First-principles data

hybrid DFT (HSE06) gives a neutral Se-on-Te antisite (site 1 of 3) in Pb4SeTe3 (Pm) (32-site supercell) a mean outward shift of the defect site's first shell of neighbours of -0.074 Å and a largest shift of a host atom of 0.145 Å.

DFT (r2SCAN) gives the neutral Se vacancy in IrGeSe (P-1) (36-site supercell) a mean outward shift of the defect site's first shell of neighbours of 0.060 Å and a largest shift of a host atom of 0.191 Å.

DFT (r2SCAN) predicts that a neutral Sn-on-Ge antisite (site 1 of 3) in SnGe (P-6m2) (36-site supercell) has a mean outward shift of the defect site's first shell of neighbours of 0.138 Å and a largest shift of a host atom of 0.158 Å.

DFT (r2SCAN) predicts that a neutral Mg vacancy in Mg3RuRh2Sn3 (P-62m) (27-atom cell) has a mean outward shift of the defect site's first shell of neighbours of -0.019 Å and a largest shift of a host atom of 0.138 Å.

DFT (r2SCAN) predicts that a neutral Se vacancy in Sr4GeSeI2 (P2/m) (32-atom cell) has a mean outward shift of the defect site's first shell of neighbours of -0.020 Å and a largest shift of a host atom of 0.047 Å.

DFT (r2SCAN) gives the neutral In vacancy in MgPd3In3 (R-3m) (28-site supercell) a mean outward shift of the defect site's first shell of neighbours of 0.058 Å and a largest shift of a host atom of 0.166 Å.

DFT (r2SCAN) predicts that the neutral O vacancy in RaPdO2 (Cmcm) (32-site supercell) has a mean outward shift of the defect site's first shell of neighbours of -0.068 Å and a largest shift of a host atom of 0.274 Å.

DFT (r2SCAN) predicts that a neutral In vacancy (site 1 of 5) in In5AlNP5 (Cm) (24-atom cell) has a mean outward shift of the defect site's first shell of neighbours of 0.151 Å and a largest shift of a host atom of 0.482 Å.

DFT (PBEsol) predicts that the neutral Cs vacancy in CsGdS2 (P6_3/mmc) (32-site supercell) has a mean outward shift of the defect site's first shell of neighbours of 0.058 Å and a largest shift of a host atom of 0.062 Å.

DFT (r2SCAN) predicts that a neutral In-on-Cu antisite in CuIn2 (I4_1/acd) (24-site supercell) has a mean outward shift of the defect site's first shell of neighbours of 0.149 Å and a largest shift of a host atom of 0.205 Å.

DFT (r2SCAN) predicts that a neutral Zn-on-Hg antisite (site 2 of 3) in CdHg3Zn3Te7 (R3m) (42-atom cell) has a mean outward shift of the defect site's first shell of neighbours of -0.154 Å and a largest shift of a host atom of 0.197 Å.

hybrid DFT (HSE06) gives the neutral S vacancy (2-fold site) in TlPS3 (Immm) (40-site supercell) a mean outward shift of the defect site's first shell of neighbours of -0.090 Å and a largest shift of a host atom of 0.513 Å.

DFT (r2SCAN) predicts that the neutral Fe vacancy in Zr2FeNi9 (P4/mmm) (48-site supercell) has a mean outward shift of the defect site's first shell of neighbours of -0.040 Å and a largest shift of a host atom of 0.072 Å.

DFT (r2SCAN) gives the neutral Ta vacancy in TiTaCu2Ge4 (P4mm) (32-site supercell) a mean outward shift of the defect site's first shell of neighbours of -0.042 Å and a largest shift of a host atom of 0.076 Å.

DFT (r2SCAN) predicts that a neutral Au-on-Ba antisite in Ba2Au5As3 (P-4m2) (30-site supercell) has a mean outward shift of the defect site's first shell of neighbours of -0.132 Å and a largest shift of a host atom of 1.382 Å.

DFT (r2SCAN) predicts that the neutral Mn vacancy in SrCuMnSe3 (Cmcm) (36-site supercell) has a mean outward shift of the defect site's first shell of neighbours of 0.165 Å and a largest shift of a host atom of 0.289 Å.

DFT (r2SCAN) gives a neutral Sr-on-Hf antisite in SrHfO3 (R-3c) (40-atom cell) a mean outward shift of the defect site's first shell of neighbours of 0.204 Å and a largest shift of a host atom of 0.341 Å.

DFT (r2SCAN) gives the neutral O vacancy (site 1 of 2) in CsRbLa2O4 (P-6m2) (32-site supercell) a mean outward shift of the defect site's first shell of neighbours of 0.075 Å and a largest shift of a host atom of 0.113 Å.

DFT (PBEsol) gives the neutral F vacancy (3-fold site) in LiCaUF8 (I-4) (33-site supercell) (remark: doubtful: the result may have an error that comes from the set-up or the analysis) a mean outward shift of the defect site's first shell of neighbours of 0.758 Å.

DFT (r2SCAN) gives the neutral F vacancy (site 3 of 3) in Cs3CuF6 (P-1) (30-site supercell) a mean outward shift of the defect site's first shell of neighbours of -0.224 Å and a largest shift of a host atom of 1.045 Å.

DFT (r2SCAN) gives the neutral F vacancy in InCoF6 (R-3) (32-site supercell) a mean outward shift of the defect site's first shell of neighbours of 0.155 Å and a largest shift of a host atom of 0.327 Å.

rev-vdW-DF2 gives the neutral W vacancy in WMoO4 (P-6m2) (biaxially strained by +2% in the (0001) plane, cell of 24 atoms) a mean outward shift of the defect site's first shell of neighbours of 0.102 Å and a largest shift of a host atom of 0.146 Å.

r2SCAN+D3(BJ) gives a neutral Se-on-W antisite (site 2 of 2) in TaW2MoSe8 (Cm) (24-site supercell) a mean outward shift of the defect site's first shell of neighbours of 0.126 Å and a largest shift of a host atom of 0.156 Å.

r2SCAN+D3(BJ) predicts that the neutral Cd vacancy (site 1 of 2) in CdAt2 (R-3m) (24-site supercell) has a mean outward shift of the defect site's first shell of neighbours of -0.002 Å and a largest shift of a host atom of 0.039 Å.

DFT (r2SCAN) gives the neutral Cd vacancy (site 4 of 5) in Cd5ZnSe4Te2 (Cm) (36-site supercell) a mean outward shift of the defect site's first shell of neighbours of -0.140 Å and a largest shift of a host atom of 0.178 Å.

DFT (r2SCAN) gives a neutral Cd-on-Sn antisite (site 2 of 2) in PbCdSn2Se4 (P2/m) (32-site supercell) a mean outward shift of the defect site's first shell of neighbours of -0.080 Å and a largest shift of a host atom of 0.301 Å.

DFT (r2SCAN) gives a neutral Cu-on-S antisite in CaCu3S3 (R-3) (28-site supercell) a mean outward shift of the defect site's first shell of neighbours of 0.089 Å and a largest shift of a host atom of 0.309 Å.

DFT (r2SCAN) predicts that a neutral Al-on-Mo antisite in Ti3Mo2Al (P4/mmm) (24-site supercell) has a mean outward shift of the defect site's first shell of neighbours of 0.036 Å and a largest shift of a host atom of 0.069 Å.

DFT (r2SCAN) predicts that a neutral Si-on-Co antisite in Co3Al3Si (R-3m) (28-atom cell) has a mean outward shift of the defect site's first shell of neighbours of 0.079 Å and a largest shift of a host atom of 0.151 Å.

DFT (r2SCAN) gives a neutral Mo-on-W antisite in WMo7 (P4/mmm) (32-site supercell) a mean outward shift of the defect site's first shell of neighbours of -0.002 Å and a largest shift of a host atom of 0.002 Å.

DFT (r2SCAN) gives the neutral N vacancy (site 4 of 7) in Sc4In2AlN7 (Imm2) (28-site supercell) a mean outward shift of the defect site's first shell of neighbours of 0.036 Å and a largest shift of a host atom of 0.111 Å.

hybrid DFT (HSE06) predicts that a neutral Mo vacancy in RbLaMo2O8 (P4/nnc) (24-atom cell) has a mean outward shift of the defect site's first shell of neighbours of -0.335 Å and a largest shift of a host atom of 0.912 Å.